cubic LaMg(100) on top of orthorhombic CoAsS(010) by r2SCAN+rVV10 → shortest nearest-neighbour distance across the interface 2.70 Å, interfacial dipole energy -2.55 eV